First-principles data

a-In–Ga–Zn–O with cation ratio In:Ga:Zn = 2:1:1, Zn atom (neighbours O at 1.87, 1.95, 1.97 and 2.12 Å; nearest metal Zn at 2.87 Å; 4.55 Å from the defect) at interstitial H (charge 0; as H on metal; nearest metals In at 1.9 Å, Ga at 2.5 Å, In at 3.0 Å, Zn at 3.2 Å and In at 3.3 Å)
functional: LAK on r²SCAN geometries
remark: a learned potential made the glass; the structure isn't a minimum in HSE06; this form is never the stable one in HSE06
s-channel spin population in the atom's projector augmented-wave sphere: -0.001 electrons
p-projected spin density integrated over the atomic PAW sphere: 0.001 electrons
d-projected spin population within the atomic PAW sphere: 0.010 electrons

cubic scandium oxide (Ia3̄), F_O center, charge state +1
functional: DFT-r2SCAN
remark: such values missed their lab check
initial-state O 1s BE shift vs. the perfect crystal (avg. of 5 atoms, 2.7 Å from defect center): 0.31 eV
initial-state O 1s core-level binding energy shift relative to the pristine crystal for an atom 3.1 Å from the defect center: 0.26 eV
initial-state O 1s BE shift vs. the perfect crystal (avg. of 3 atoms, 3.2 Å from defect center): 0.26 eV
initial-state O 1s BE shift vs. the perfect crystal (avg. of 2 atoms, 3.4 Å from defect center): 0.24 eV
initial-state O 1s core-level binding energy shift relative to the pristine crystal for an atom 4.0 Å from the defect center: 0.35 eV
initial-state O 1s BE shift vs. the perfect crystal (avg. of 2 atoms, 4.2 Å from defect center): 0.37 eV

splitting of chemisorbed SiCl₃I into adsorbed SiCl₂I and a chlorine adatom on Si-terminated Mo₃Si(110)
functional: harmonic transition-state theory on optB88-vdW//rev-vdW-DF2
remark: the same calculation in rev-vdW-DF2 missed its lab check on barriers; an adsorbed state has a lower form, perhaps behind a barrier; DFT didn't follow the whole path
log10 k_fwd (s⁻¹) at 200 °C: 11.2
log10 k_fwd (s⁻¹) at 300 °C: 11.4
log10 k_fwd (s⁻¹) at 400 °C: 11.6

gaseous Ni(CO)3(py), name: tricarbonyl(pyridine)nickel
functional: binary-encounter-Bethe (BEB) theory on Hartree-Fock orbitals with an ωB97M-V threshold
remark: not checked against measurements; its ionization threshold is unsure; Hartree-Fock's electronic state may differ from DFT's
maximum total ionisation cross section by electron impact: 22.4 Å²
electron kinetic energy at the ionisation cross-section peak (E_peak): 96 eV

Mo(NH₂)Cl₅(ads) on β-Mo₂N(001) (Mo/N-term.)
functional: rev-vdW-DF2
total net Bader charge summed over the adsorbate atoms: -1.40 e
ΔΦ_ads at an area of 1.08 nm² per adsorbate: 1.57 eV
highest harmonic vibrational frequency of the adsorbate: 3384 cm⁻¹

β-Si3N4 (P63/m), Ge on Si's site next to O on N's site, charge -1, Cs symmetry
functional: PBEsol at r²SCAN's lattice
average O–Si bond length over 2 bonds to the defect O: 1.642 Å

gas-phase reaction V(OMe)4 → V(OMe)3 + OMe
functional: CCSD(T)//PBE0-D3(BJ)
remark: not checked against measurements
DH_298 (bond dissociation enthalpy): 359.4 kJ mol⁻¹

a-In–Ga–Zn–O with cation ratio In:Ga:Zn = 10:1:1, O atom (neighbours In at 2.05 Å (which has 5 O), In at 2.17 Å (5 O), In at 2.18 Å (6 O), In at 2.26 Å (6 O); 3.9 Å from the defect) at interstitial H (charge -1; as H on metal; nearest metals In at 1.8 Å, In at 1.9 Å, Ga at 3.1 Å, Ga at 3.3 Å and In at 3.3 Å)
functional: HSE06 ΔSCF on r²SCAN geometries
remark: not checked against measurements; a learned potential made the glass; usually not the lowest form at this charge; includes a lasting rearrangement of the glass; without the cell's charged background, about 0.2 eV higher per unit of positive charge
O 1s core-level binding energy shift relative to the O average in the defect-free film: 0.18 eV

C40 NbSi2(0001) / 4 atomic planes of hcp Ru(0001) / C40 NbSi2(0001) junction, bottom-to-top order, commensurate at 1:3:1 surface unit cells, ≤1.6% strain, close-packed directions aligned
functional: DFT-r2SCAN
remark: an idealized interface
interlayer spacing (between the Ru and the upper NbSi2): 2.11 Å
d_min(Ru–Si) across the Ru/upper NbSi₂ interface: 2.37 Å
d_min(Ru–Nb) across the Ru/upper NbSi₂ interface: 2.67 Å

the aqueous cleavage of the Si-F bond of Si(SiH3)3-F (a cluster model of silicon after a halogen's etch) by HO2⁻ (keeping its O-O bond), 3 further explicit waters, etchant at 1 mol/L, an alternative to the lowest path found, associative path
functional: ωB97M-V/SMD//B3LYP-D4
remark: this method missed its lab check; rough, as a constrained structure stands in for a saddle
largest free energy barrier at 25 °C measured from the reactants or any preceding minimum: 48.0 kJ mol⁻¹

uncovered W(100) substrate, one impact of a neutral 15 eV He atom, normally incident, aimed 1.08 Å from a top-layer W atom and 1.44 Å from one 1.5 Å deep, substrate temperature 0 K, depths relative to the highest substrate atom, negative above it
functional: r²SCAN molecular dynamics
remark: one trajectory, not a mean
E_kin of the slab at 16.4 fs: 0.23 eV
E_kin of the slab at 19.9 fs: 0.41 eV
E_kin of the slab at 28.6 fs: 1.53 eV
E_kin of the slab at 32.7 fs: 2.25 eV
E_kin of the slab at 41.2 fs: 2.17 eV
E_kin of the slab at 46.5 fs: 1.97 eV

In adatom on a free-standing 1H-MoTe₂ monolayer with a V_Te2 column vacancy (top and bottom Te of the same column missing)
functional: rev-vdW-DF2 on r²SCAN+rVV10 geometries
remark: not checked against measurements; the top is a crossing of two electronic states; assumes that the spin changes freely; leaving the opening costs more
penetration barrier through the sheet from the landing site: 1.33 eV
cross-layer diffusion barrier from the global-minimum site: 1.13 eV

gas-phase dissociative ionization e⁻ + HfEt(NMe2)3 → Hf(NMe2)3⁺ + C2H5 + 2 e⁻
functional: ωB97M-V//ωB97X-D3(BJ)
remark: not checked against measurements
thermodynamic threshold (T = 0 K): 8.52 eV

molybdenite (molybdenum disulfide) (P6₃/mmc), B_S center
functional: r²SCAN+rVV10 with HSE06 band edges
highest stable charge state: 0.00 e
lowest stable net charge: -1 e

fluorine-on-oxygen substitutional defect in InGaZnO₄ (amorphous), on O site, pre-defect bond distances to Zn/In/In = 1.96/2.03/2.08 Å
functional: HSE06 (relaxed in HSE06)
remark: a learned potential made the glass; not checked against measurements; one site in one model; the ion has left its site, so it's more like an interstitial near a neutral vacancy; includes a lasting rearrangement of the glass
(1+/1-) level's depth below the conduction band minimum: 0.00 eV

polar orthorhombic (Pca21) HfO2 with Y on 6.25% of the cation sites and compensating vacancies on 1.56% of the O sites, (111) film at -2% biaxial strain, one quasi-random Hf30Y2O63 cell, single domain, axis 1 the long one and 3 along the polarization as counted from fluorite
functional: DFT (LDA)
remark: not checked against measurements
33 component of the piezoelectric stress tensor e: -1.78 C m⁻²
31 component of the piezoelectric stress tensor e: -0.72 C m⁻²
32 component of the piezoelectric stress tensor e: -1.42 C m⁻²
15 component of the piezoelectric stress tensor e: -0.03 C m⁻²
24 component of the piezoelectric stress tensor e: 0.76 C m⁻²

the bcc Mo(110) / about 7 Å of melt-quenched MoO3 / bcc Mo(110) junction, the lowest in energy of 3 small samples, listed from the bottom up, close-packed rows parallel
functional: LDA + Landauer transport
remark: the same calculation in r2SCAN missed its lab check on sharp joins of pure metals; a learned potential made the glass; the film has reacted with the leads; its magnetic state is unsure
specific resistance of the spin-up channel: 8.91 fΩ m²
spin-down specific resistance: 8.64 fΩ m²

fluorinated α-Al₂O₃(0001) with 15.3 F/nm², ligand transfer F* + NbCl5 → Cl* + NbFCl4, which hands Cl to a top Al atom (originally bonded to 3 O and 3 F), in-plane supercell area: 1.37 nm2
functional: r²SCAN+rVV10
ΔZPE of adsorption before reaction: 0.01 eV

3C-SiC (F-43m), Be on Si's site, charge -2, no free-carrier scattering, 1e20 defects/cm³
functional: PBEsol (partly with r²SCAN force constants) + T-matrix and Boltzmann transport
remark: the same calculation in r2SCAN missed its lab check on dopants that give free carriers; the defect's scattering is probably a little low; the change in the bonds probably reaches beyond the atoms calculated
lattice thermal conductivity κL at 300 K including only the force-constant perturbation of the defect: 338 W m⁻¹ K⁻¹

a-In–Ga–Zn–O with cation ratio In:Ga:Zn = 5:1:6, O atom (bonded to 1 In, 1 Ga and 1 Zn; 3.03 Å from the defect) at interstitial H (charge +1; as a hydroxyl; nearest metals Zn at 2.4 Å, Zn at 2.4 Å, In at 2.5 Å, Zn at 2.8 Å and In at 2.9 Å)
functional: LAK on r²SCAN geometries
remark: such values missed their lab check; a learned potential made the glass
¹⁷O quadrupolar coupling constant C_Q: 4.70 MHz

Ga(OH)₂(H₂O)–PH₂ + H₃O⁺(aq) (Ga–P acid hydrolysis, GaP cluster model), 4 more waters included explicitly, 1 mol dm⁻³ etchant, proceeds by hydrolysis
functional: ωB97M-V/SMD//B3LYP-D4
remark: this method missed its lab check; includes the metal's uptake of water; the metal may hold too few waters
Gibbs free energy of the reactant complex relative to the separated reactants at 25 °C: -23.5 kJ mol⁻¹
G_rel of the first TS (H transfer) at 25 °C, referenced to the free reactants: 47.0 kJ mol⁻¹
ΔG of INT relative to isolated reactants at 25 °C (bond uncleaved, no new non-water ligand on the metal): 3.7 kJ mol⁻¹
Gibbs free energy of the product complex relative to the separated reactants at 25 °C: -20.6 kJ mol⁻¹

two-atom system of uncharged Ni and Ru in free space, lowest-energy electronic solution found, vs. two non-interacting atoms
functional: scalar-relativistic r²SCAN
remark: not checked against measurements
interaction potential at an internuclear distance of 1.3 Å: 22.83 eV
interaction potential at an internuclear distance of 1.4 Å: 12.82 eV
interaction potential at an internuclear distance of 1.5 Å: 6.769 eV
interaction potential at an internuclear distance of 1.6 Å: 2.808 eV
interaction potential at an internuclear distance of 1.8 Å: -1.225 eV
interaction potential at an internuclear distance of 2 Å: -2.427 eV

gas-phase dissociative electron attachment e⁻ + TiCpCl2 → TiCl2 + Cp⁻
functional: ωB97M-V//ωB97X-D3(BJ)
remark: not checked against measurements
thermodynamic threshold (T = 0 K): 2.16 eV

2H-MoSe2 (P63/mmc), interstitial N
functional: DFT-HSE06
remark: not converged with the cell's size; a lower state may be missing; this method missed its lab check
(1+/0) level relative to the valence band maximum: 0.20 eV
(1+/0) level's depth below the conduction band minimum: 1.21 eV

aqueous conversion of [Fe(NH3)5(H2O)]²⁺ (octahedral, quintet) to [Fe(NH3)5(H2O)]²⁺ (octahedral, singlet)
functional: ωB97M-V/SMD//B3LYP-D4 with no outer waters
remark: not checked against measurements
Gibbs energy change under standard-state conditions at 25 °C: 52.9 kJ mol⁻¹

rutile TiO2, (110) film strained 25% of the way to the lattice of WO2, space group Imma
functional: r²SCAN+rVV10
remark: not checked against measurements
total-energy difference (strained minus stress-free cell): 14.2 meV per formula unit
average in-plane stress (tensile positive): -0.7 GPa
in-plane misfit strain from the basal lattice constant (tensile positive): 1.65 %
in-plane epitaxial strain applied through c (positive for tension): -1.51 %

Pca2₁ Hf₀.₅Zr₀.₅O₂, all stresses relaxed to zero, one SQS model Hf₁₆Zr₁₆O₆₄, homogeneous (not domain-wall) switching with polar and spacer layers swapped
functional: r²SCAN+rVV10
remark: not checked against measurements
Ps = ΔP/2 along the c axis: 53.8 μC cm⁻²

GaN (P63mc) with Te on 2.78% of the N sites (1.2×10²¹ cm⁻³), periodic array of neutral dopants, at the undoped r2SCAN lattice, no spin-orbit coupling
functional: DFT-r2SCAN
remark: the same calculation in HSE06 missed its lab check
electron optical effective mass: 0.477 mₑ
plasma energy Ep without background dielectric screening: 1.88 eV

single copper adatom on copper (111) with bismuth on a quarter of the top-layer lattice sites
functional: RPBE
remark: not checked against measurements; the added element's arrangement is assumed
lowest hopping diffusion barrier: 0.349 eV
activation energy for adatom exchange with a surface atom: 0.605 eV

splitting of chemisorbed TaH₃ into adsorbed TaH₂ and a hydrogen adatom on Si-terminated TaSi₂(101̄2)
functional: RPBE//rev-vdW-DF2
remark: the surface itself rearranges
activation energy from the adsorbed reactant: 0.15 eV

(Ca, Ti) co-doped layered hexagonal AlN with 16.7% Ca and 16.7% Ti on the cation sites, layers held flat, fully relaxed, single Al₃₂Ca₈Ti₈N₄₈ SQS
functional: DFT (LDA)
remark: not checked against measurements
lattice parameter a: 3.410 Å
lattice constant c: 4.255 Å

S substituting for Si at the coincidence interface of tetragonal MoSi₂(110) with Ti-terminated TiN(111), areal solute density 1/0.71 nm⁻², commensurate 4:9 surface cells, θ = 0.1°, ε(TiN) = 0.9%, 0.6%
functional: DFT-r2SCAN
remark: not checked against measurements; an idealized interface, with no sites tried inside the TiN; the conductor would break within itself first
energy of segregation to the TiN free surface created by fracture, from a substitutional site in bulk MoSi₂ (negative if exothermic): -4.40 eV